Compound; Symmetry; Method; Remark; Photon energy hν at the 1 per micron onset of direct absorption [eV]; Calculated onset energy in excess of the band gap E_g [eV]; Photon energy hν at the 10 per micron onset of direct absorption [eV]; Optical absorption coefficient for vertical transitions at a wavelength of 589 nm [per μm]; Ideal PCE at 0.5 μm absorber thickness (direct transitions only) [%]
C6H8Cl2O4Pb2; P21/c; r2SCAN+rVV10 shifted to the HSE06 gap; -; 5.10; 0.15; 5.19; 0.00; 0.0
Li2FeV(PO4)2F2; #2; r2SCAN+U shifted to the HSE06 gap; -; 2.81; 0.04; 4.02; 0.00; 4.6
ZnSn(SO4)3; #161; r2SCAN shifted to the HSE06 gap; -; 5.00; 0.42; 7.27; 0.00; 0.0
RbBa2CrCl8; #2; r2SCAN+U+rVV10 shifted to the HSE06 gap; -; 3.52; 0.06; 4.51; 0.00; 0.9
Cs3UCl6; P21/c; r2SCAN+U shifted to the HSE06 gap; -; 3.17; 0.23; 3.31; 0.00; 2.2
C9H9Br3N2O3; #2; r2SCAN+rVV10 shifted to the HSE06 gap; -; 4.36; 0.09; 4.36; 0.00; 0.0
inverse trirutile Cr2WO6; -; r2SCAN+U shifted to the HSE06 gap; -; 3.41; 0.57; 3.54; 0.00; 2.1
InP4N7; #31; r2SCAN shifted to the HSE06 gap; -; 3.98; 0.21; 4.20; 0.00; 0.1
RbBC4N4; I41/a; r2SCAN shifted to the HSE06 gap; -; 7.94; 0.06; 8.06; 0.00; 0.0
Fr2TeBr4Cl2; I4/mmm; r2SCAN+rVV10 shifted to the HSE06 gap; -; 3.02; 0.36; 3.09; 0.00; 3.7
Li2AgPtF8; Cmmm; r2SCAN shifted to the HSE06 gap; -; 2.87; 0.02; 2.87; 0.00; 4.5
Rb2TlHoF6; #87; r2SCAN shifted to the HSE06 gap; 4f levels left out; 6.21; 0.07; 6.29; 0.00; 0.0
C12H19BO4; P-1; r2SCAN+rVV10 shifted to the HSE06 gap; -; 4.52; 0.04; 4.63; 0.00; 0.0
C2H10Cl2N2; #14; r2SCAN+rVV10 shifted to the HSE06 gap; -; 7.12; 0.29; 7.33; 0.00; 0.0
C17H16O; #4; r2SCAN+rVV10 shifted to the HSE06 gap; -; 4.17; 0.04; 4.22; 0.00; 0.0
Rb2NbO3F; #107; r2SCAN shifted to the HSE06 gap; -; 3.88; 0.90; 4.70; 0.00; 0.1
cesium hexafluoroscandate (Cs3ScF6); #128; r2SCAN shifted to the HSE06 gap; -; 8.69; 0.28; 9.17; 0.00; 0.0
FeAlCrO4; #15; r2SCAN+U shifted to the HSE06 gap; -; 3.07; 0.23; 5.44; 0.00; 3.7
Cs2NaBrF6; #139; r2SCAN shifted to the HSE06 gap; -; 4.80; 0.11; 5.14; 0.00; 0.0
RbBi(SO4)2; R-3; r2SCAN shifted to the HSE06 gap + spin-orbit coupling; -; 4.73; 0.07; 4.73; 0.00; 0.0
gadolinium pyrosilicate (Gd2Si2O7); #12; r2SCAN shifted to the HSE06 gap; -; 6.54; 0.15; 6.77; 0.00; 0.0
6H-BaTcO3; P63/mmc; r2SCAN shifted to the HSE06 gap; -; 3.03; 0.14; 3.09; 0.00; 4.1
KNaScF5; C2/c; r2SCAN shifted to the HSE06 gap; -; 8.99; 0.22; 9.20; 0.00; 0.0
C6H15N3O10P2; #4; r2SCAN+rVV10 shifted to the HSE06 gap; -; 5.99; 0.01; 6.00; 0.00; 0.0